Compound & Case & Theory & Remark & Highest occupied state relative to that of the ferroelectric Pca2_1 phase (anion alignment) [eV] & ΔE_C relative to the polar Pca21 phase (aligned at the anions) [eV] \\
\hline
Ca-Ta co-doped m-HfO2 (P21/c), 6.25 cat% Ca and 12.5 cat% Ta & fully relaxed Hf26Ta4Ca2O64 supercell, one special quasi-random structure & HSE06 on r²SCAN+rVV10 geometries & not checked against measurements & -0.22 & -0.03 \\
tetragonal polymorph of HfO2 (P42/nmc) with 6.25% of its cation sites taken by Ba and 6.25% by W & fully relaxed Hf28Ba2W2O64 supercell, one special quasi-random structure & HSE06 on r²SCAN+rVV10 geometries & not checked against measurements; the tetragonal cell is distorted, and is tetragonal only on average & -0.19 & 0.33 \\
antipolar o-HfO2 (Pbca) with 6.25% Tb cation substitution compensated by 1.56% vacancies on the O sublattice & fully relaxed Hf30Tb2O63 supercell, one special quasi-random structure & HSE06 on r²SCAN+rVV10 geometries & not checked against measurements; 4f levels left out & -0.12 & 0.50 \\
Mg-Ta co-doped m-ZrO2 (P21/c), 3.12 cat% Mg and 6.25 cat% Ta & fully relaxed Zr29Ta2MgO64 supercell, one special quasi-random structure & HSE06 on r²SCAN+rVV10 geometries & not checked against measurements & -0.02 & -0.17 \\
Zn-W co-doped m-ZrO2 (P21/c), 3.12 cat% Zn and 3.12 cat% W & fully relaxed Zr30ZnWO64 supercell, one special quasi-random structure & HSE06 on r²SCAN+rVV10 geometries & not checked against measurements & -0.02 & -0.10 \\
tetragonal polymorph of ZrO2 (P42/nmc) with 3.12% of its cation sites taken by Sr and 3.12% by Mo & fully relaxed Zr30SrMoO64 supercell, one special quasi-random structure & HSE06 on r²SCAN+rVV10 geometries & not checked against measurements & -0.16 & 0.44 \\
monoclinic (P21/c) ZrO2 where Al occupies 3.12% of the cation sites and Cl occupies 1.56% of the anion sites & fully relaxed Zr31AlO63Cl supercell, one special quasi-random structure & HSE06 on r²SCAN+rVV10 geometries & not checked against measurements & 0.00 & -0.28 \\
antipolar orthorhombic (Pbca) Hf0.5Zr0.5O2 with Zn on 3.12% of the cation sites and W on 3.12% of the cation sites & stress-free, one quasi-random Hf15Zr15ZnWO64 cell & HSE06 on r²SCAN+rVV10 geometries & not checked against measurements & 0.00 & -0.06 \\
tetragonal polymorph of Hf0.5Zr0.5O2 (P42/nmc) with 3.12% of its cation sites taken by Ba and 6.25% by Ta & fully relaxed Zr15Hf14Ta2BaO64 supercell, one special quasi-random structure & HSE06 on r²SCAN+rVV10 geometries & not checked against measurements; the tetragonal cell is distorted, and is tetragonal only on average & -0.29 & 0.18 \\